{"compound": "a-HfO2 (6.7 OH/nm²)", "system": "reaction O-H* + ZnEt2 → O-ZnEt* + C2H6 (ZnEt2 = diethylzinc) at a full inhibitor layer of butanethiol (bound by BuSH + OH* → C4H9S* + H2O; 3.3 per nm²), 1.19 nm² slab cell, gas phase at 10 Pa", "method": "transition-state theory on r2SCAN+rVV10", "remark": "not checked against measurements; one patch of a glass that a learned potential made; with estimated vibrations", "Arrhenius activation energy of the reaction from the adsorbed state (250 °C) [eV]": 0.39, "log10 of the prefactor of the reaction from the adsorbed state in s⁻¹ (250 °C)": 13.2, "log10 of the rate constant of the reaction from the adsorbed state in s⁻¹ (250 °C)": 9.5, "log10 of the reverse rate constant in s⁻¹ (250 °C)": -0.7, "log10 of the reaction probability per collision (250 °C)": -2.5}